Simulation summary

second transition state in the aqueous oxidation of the Si-Si bond of Si(OH)3-SiH3 (a cluster model of silicon) by H2O2 with F⁻, 3 further explicit waters, etchant at 1 mol/L, its parts already together, multistep oxidation; at this point: Si-O forms, Si-Si breaks, O-O breaks and H transfer; ωB97M-V/SMD//B3LYP-D4; Si-Si WBO (bond to leaving group): 0.64; IAO charge on the central Si atom: 1.62 e; partial charge on the leaving silicon from intrinsic atomic orbital analysis: 0.29 e
second transition state in the aqueous cleavage of the Si-Si bond of Si(OH)2-Si on an edge of a ten-atom cage cut from silicon and capped with H, as on a (100) face (a cluster model of silicon) by OH⁻, 3 further explicit waters, etchant at 1 mol/L, associative path; at this point: Si-Si breaks; ωB97M-V/SMD//B3LYP-D4; Si-Si WBO (bond to leaving group): 0.32; IAO charge on the central Si atom: 1.43 e; partial charge on the leaving silicon from intrinsic atomic orbital analysis: -0.33 e
intermediate in the aqueous oxidation of the Si-Si bond of SiH(SiH3)(OH)-SiH3 (a cluster model of silicon) by peracetic acid, 3 further explicit waters, etchant at 1 mol/L, multistep oxidation; at this point: adduct; ωB97M-V/SMD//B3LYP-D4; Si-Si WBO (bond to leaving group): 0.90; IAO charge on the central Si atom: 0.79 e; partial charge on the leaving silicon from intrinsic atomic orbital analysis: 0.32 e
second transition state in the aqueous cleavage of the Si-Si bond of Si(OH)3-SiH3 (a cluster model of silicon) by water, 4 further explicit waters, in pure water, associative path; at this point: Si-Si breaks and 2 H transfers; ωB97M-V/SMD//B3LYP-D4; Si-Si WBO (bond to leaving group): 0.33; IAO charge on the central Si atom: 1.82 e; partial charge on the leaving silicon from intrinsic atomic orbital analysis: -0.20 e
the second transition state in the aqueous oxidation of the Si-Si bond of Si(OSiH3)(SiH3)(OH)-SiH3 (a cluster model of silicon with oxygen) by HO2⁻, 3 further explicit waters, etchant at 1 mol/L, multistep oxidation; at this point: Si-O forms, Si-Si breaks, O-O breaks and H transfer; ωB97M-V/SMD//B3LYP-D4; Si-Si WBO (bond to leaving group): 0.66; IAO charge on the central Si atom: 1.24 e; partial charge on the leaving silicon from intrinsic atomic orbital analysis: 0.26 e
first transition state in the aqueous oxidation of the Si-Si bond of SiF-Si across the dimer of a nine-atom cage cut from Si(100) and capped with H (a cluster model of silicon) by H2O2, 3 further explicit waters, etchant at 1 mol/L, multistep oxidation; at this point: Si-O forms and H transfer; ωB97M-V/SMD//B3LYP-D4; Si-Si WBO (bond to leaving group): 0.90; IAO charge on the central Si atom: 0.71 e; partial charge on the leaving silicon from intrinsic atomic orbital analysis: -0.01 e; Wiberg bond order (WBO) of the forming silicon–oxygen bond: 0.32
second intermediate in the aqueous cleavage of the Si-Si bond of SiF-Si under the dimer of a nine-atom cage cut from Si(100) and capped with H (a cluster model of silicon) by HF2⁻, 3 further explicit waters, etchant at 1 mol/L, associative path; at this point: with the bond broken and a new group on the center; ωB97M-V/SMD//B3LYP-D4; Si-Si WBO (bond to leaving group): 0.04; IAO charge on the central Si atom: 1.15 e; partial charge on the leaving silicon from intrinsic atomic orbital analysis: -0.26 e
first transition state in the aqueous cleavage of the Si-Si bond of Si(SiH3)(CH3)(OH)-SiH3 (a cluster model of silicon with carbon) by HF, 3 further explicit waters, etchant at 1 mol/L, associative path; at this point: Si-F forms and 2 H transfers; ωB97M-V/SMD//B3LYP-D4; Si-Si WBO (bond to leaving group): 0.91; IAO charge on the central Si atom: 1.03 e; partial charge on the leaving silicon from intrinsic atomic orbital analysis: 0.31 e; Wiberg bond order (WBO) of the forming silicon–fluorine bond: 0.24
transition state in the aqueous oxidation of the Si-Si bond of SiH3-SiH3 (a cluster model of silicon) by H2O2 with H3O⁺, 3 further explicit waters, etchant at 1 mol/L, its parts already together, one-step oxidation; at this point: 2 Si-O bonds form, Si-Si breaks, O-O breaks and 3 H transfers; ωB97M-V/SMD//B3LYP-D4; Si-Si WBO (bond to leaving group): 0.77; IAO charge on the central Si atom: 0.53 e; partial charge on the leaving silicon from intrinsic atomic orbital analysis: 0.44 e; Wiberg bond order (WBO) of the forming silicon–oxygen bond: 0.28
second transition state in the aqueous oxidation of the Si-Si bond of SiH2(OH)-Si(OH)3 (a cluster model of silicon) by H2O2, 3 further explicit waters, etchant at 1 mol/L, multistep oxidation; at this point: Si-O forms, Si-Si breaks, O-O breaks and H transfer; ωB97M-V/SMD//B3LYP-D4; Si-Si WBO (bond to leaving group): 0.70; IAO charge on the central Si atom: 0.93 e; partial charge on the leaving silicon from intrinsic atomic orbital analysis: 1.43 e
the first intermediate in the aqueous cleavage of the Si-Si bond of Si(SiH3)(OH)2-SiH3 (a cluster model of silicon) by water (helped by ethylenediamine), 3 further explicit waters, etchant at 1 mol/L, associative path; at this point: adduct; ωB97M-V/SMD//B3LYP-D4; Si-Si WBO (bond to leaving group): 0.72; IAO charge on the central Si atom: 1.24 e; partial charge on the leaving silicon from intrinsic atomic orbital analysis: 0.10 e
intermediate in the aqueous cleavage of the Si-Si bond of Si(SiH3)2(OH)-SiH3 (a cluster model of silicon) by F⁻, 4 further explicit waters, etchant at 1 mol/L, associative path; at this point: adduct; ωB97M-V/SMD//B3LYP-D4; Si-Si WBO (bond to leaving group): 0.96; IAO charge on the central Si atom: 0.50 e; partial charge on the leaving silicon from intrinsic atomic orbital analysis: 0.39 e; Si-F WBO (newly formed bond): 0.15